Calculated properties

Calculations on Na3Mg2BiO6 (C2/m) with DFT (r2SCAN) yield an effective mass of electrons of 0.47 m0.